{"compound": "a bilayer of PtSSe (S-Pt-Se from the bottom) on PtSe2 midway between AbC AbC and AbC BcA stacking", "system": "sites lettered from the bottom, anions in capitals, strained to a common lattice", "method": "optB86b-vdW", "remark": "not checked against measurements; sensitive to the choice of valence shells", "bilayer energy minus that of the AbC AbC stacking sequence [meV per unit cell]": 70.54, "interlayer spacing d (between the facing atomic planes) [angstrom]": 2.952}
{"compound": "Cl-terminated (-111) surface of monoclinic HfO2 with 9.2 Cl atoms per nm²", "system": "ligand transfer Cl* + H(Me2amd) → Me2amd* + HCl (Me2amd = N,N'-dimethylacetamidinate), which hands Me2amd to a top Hf atom (originally bonded to 4 O and 3 Cl), 1.31 nm² cell", "method": "HSE06-D3(BJ)//r2SCAN+rVV10", "remark": "not checked against measurements; a far lower form of the product probably exists; a surface atom is also pulled from its site; includes the strain of a crowded layer", "energy of the adsorbed product state with respect to the separated reactants [eV]": 1.73}
{"compound": "amorphous Si2N2O with NH2, OH and NH surface densities of 1.7, 3.4 and 3.4 nm⁻², respectively", "system": "etch step (*NH)2(*O)Si(OH) + H2O(g) + H2O(g) → (*NH)(*O)Si(OH)2 + *NH2 + H2O(g) (H2O breaking the Si-N back bond, with a second H2O as the proton's relay), at the Si that starts bonded to O at 1.62, O at 1.66, N at 1.70 and N at 1.73 Å, whose 1.73 Å bond breaks, 1.18 nm² cell", "method": "HSE06-D3(BJ)//r2SCAN+rVV10", "remark": "not checked against measurements; one patch of a glass that a learned potential made; one site of one small amorphous model; the surface is metastable, as it has a lower form", "coadsorption energy E_coads of both reactant molecules (negative = bound) [eV]": -1.41, "energy of the separated products relative to the separated reactants for the best site found [eV]": -0.89}
{"compound": "diamond-cubic Ge", "space_group": "Fd-3m", "system": "Ru on Ge's site, at the measured lattice, charge -1, spin 1/2, about C3v symmetry, nucleus: Ge with 4 Ge at 2.44 to 2.45 Å, 10.16 Å from the atom with the most spin, mean of 3 alike", "method": "hybrid DFT (HSE06)", "remark": "sensitive to the k-mesh", "N↑ − N↓ in the atom's Voronoi cell [electrons]": 0.008, "local s-channel spin population (PAW-sphere projection) [electrons]": 0.003, "p-orbital spin population in the atom's PAW sphere [electrons]": 0.002}
{"compound": "hydroxylated hexagonal La2O3(0001) with 10.0 × 10¹⁴ OH per cm²", "system": "band of the Hf-O stretch of O bonded to Hf and three La (mixed with the La-O stretch of O bonded to Hf and three La; one mode per cell) at the reacting site after the step O-H* + HfCl4 → O-HfCl3* + HCl, 1.2 nm² cell", "method": "r2SCAN+rVV10", "remark": "not checked against measurements; one of several forms of this termination; the product may have lower forms", "IR band intensity per simulation cell (electric field along the surface normal) [km/mol]": 88}
{"compound": "interstitial H in amorphous In-Sn-O with an In/Sn atomic ratio of 5/1", "system": "charge -1, with H bonded to In at 1.77 Å, In at 1.85 Å, and 2.48 Å from the nearest O", "method": "DFT (r2SCAN)", "remark": "a learned potential made the glass; this method's wavenumbers just missed their lab check", "highest-frequency H vibrational mode (harmonic) [cm-1]": 1830, "q_Bader(H) [e]": -0.40}
{"compound": "gas-phase ligand exchange Ti(CH3)2Cp2 + Zn(C2H5)2 → Ti(C2H5)(CH3)Cp2 + Zn(C2H5)(CH3)", "method": "ωB97X-D3(BJ)", "Ti-C bond length in the first product (bond formed by the reaction) [angstrom]": 2.16, "Mayer bond order (MBO) of the newly formed Ti–C bond in the first product": 1.04, "q_Ti (Hirshfeld, product 1) [e]": 0.33, "d(Zn–C) of the new bond in the second product [angstrom]": 1.94, "Mayer's bond order for the new zinc-carbon bond in the second-listed product": 1.01, "q_Hirshfeld(Zn) in product 2 [e]": 0.48}
{"compound": "lanthanum-doped HfO2 in the polar Pca2_1 phase, La on 6.25% of cation sites with compensating V_O on 1.56% of O sites", "system": "(111) film at -1% biaxial strain, one quasi-random Hf30La2O63 cell, uniform polarization reversal with oxygen crossing the cation planes, through Pbcm", "method": "r2SCAN+rVV10", "transition-state cell volume normalised by the number of cation sites [Å3]": 32.91, "theoretical E_g (at the transition state) [eV]": 3.92}
{"compound": "amorphous indium gallium zinc oxide with an atomic ratio of In:Ga:Zn = 2:1:2", "system": "O atom (bonded to 1 In, 1 Ga and 1 Zn; 3.30 Å from the defect) at interstitial H (charge -1; as a hydroxyl; nearest metals Zn at 2.3 Å, Zn at 2.4 Å, In at 2.4 Å, Zn at 2.5 Å and Ga at 3.3 Å)", "method": "HSE06 on r2SCAN geometries", "remark": "such values missed their lab check; a learned potential made the glass; it may ionize in a larger cell; metals trap two of the electrons, and in HSE06 such forms are almost never as stable as charge +1", "C_Q(¹⁷O) [MHz]": 4.57}
{"compound": "unfunctionalized NiAl(110)", "system": "ordered monolayer of the thiol C7H8S (R-SH → RS* + ½ H2, R = benzyl)", "method": "rev-vdW-DF2", "remark": "not checked against measurements; a small difference, which magnifies errors", "grafting energy per additional molecule between grafting densities of 3.46 and 4.33 nm⁻² (negative = favourable) [eV]": -1.6}
{"compound": "oxygen vacancy with incorporated selenium near the interface between amorphous SiO2 and the amorphous InGaZnO4 beneath it", "system": "1.3 Å into the amorphous InGaZnO4 from interface 1", "method": "HISS", "remark": "one site in one model; includes a wider rearrangement of the stack; not checked against measurements", "E_bind of Se (isolated-atom reference, positive = stable against loss of the atom), same charge +1 with and without the atom [eV]": 2.52, "E_bind of Se (isolated-atom reference, positive = stable against loss of the atom), same charge 0 with and without the atom [eV]": 2.92, "binding energy of Se relative to a free Se atom (positive if bound), Fermi level at the CBM of amorphous InGaZnO4 [eV]": 2.92}
{"compound": "amorphous oxide of In and Ga in the atomic ratio 1:5", "system": "In atom (bonded to 6 O at 2.05 to 2.48 Å), defect-free, quenched sample 6", "method": "HSE06 on r2SCAN geometries", "remark": "such values missed their lab check, which had only other elements; a learned potential made the glass", "¹¹⁵In quadrupole coupling C_Q (eQV_zz/h) [MHz]": -247}
{"compound": "GaN", "system": "complex of a substitutional Be impurity at the Ga site and a substitutional As impurity at the N site, charge 0, spin 1/2, about Cs symmetry, nucleus: Ga with 3 N at 1.92 to 1.94 Å and 1 As at 2.30 Å, 2.3 Å from the atom with the most spin, mean of 2 alike", "method": "r2SCAN on HSE06 geometries", "⁶⁹Ga quadrupole coupling constant [MHz]": 8.65, "N↑ − N↓ in the atom's Voronoi cell [electrons]": 0.016}
{"compound": "β-Ga2O3", "space_group": "C2/m", "system": "complex of a native Ga interstitial and a substitutional Mg impurity at the Ga site, charge +1, spin 1/2, on the Ga site with 6 O at a mean 2.00 Å, about C1 symmetry, nucleus: Mg with 6 O at 2.01 to 2.17 Å, part of the defect, 3.22 Å from the atom with the most spin", "method": "hybrid DFT (HSE06)", "remark": "this charge is never the stable one", "N↑ − N↓ in the atom's Voronoi cell [electrons]": 0.000}
{"compound": "SiH3SiHSiH3_ad on the NiSi(111) facet terminated by both Ni and Si and already bearing CO at a surface density of 8.6 nm⁻²", "system": "1.16 nm² cell", "method": "rev-vdW-DF2", "remark": "the layer rearranges into a higher form than its reference, and a lower one may exist", "Bader net charge Q_ads [e]": 0.22, "work-function difference between the surface with and without the adsorbate [eV]": -0.17, "highest harmonic vibrational frequency of the adsorbate [cm-1]": 2210}
{"compound": "InGaAs2", "system": "recoiling Ga atom, CuAu-ordered zinc blende structure, bonded to 4 As, 144-atom cell at 0 K, kicked along [-0.75 1 0.93], 65° from pointing at a bonded neighbour, on a line that passes 2.0 Å from the In atom 3.6 Å ahead, one trajectory after a recoil of 8.29 eV", "method": "r2SCAN molecular dynamics", "potential energy increase ΔU with respect to the ideal lattice after 58.42 fs [eV]": 4.56, "potential energy increase ΔU with respect to the ideal lattice after 89.14 fs [eV]": 5.75, "potential energy increase ΔU with respect to the ideal lattice after 135.65 fs [eV]": 5.74, "potential energy increase ΔU with respect to the ideal lattice after 195.65 fs [eV]": 6.87, "potential energy increase ΔU with respect to the ideal lattice after 293.15 fs [eV]": 6.21, "potential energy increase ΔU with respect to the ideal lattice after 435.65 fs [eV]": 6.06}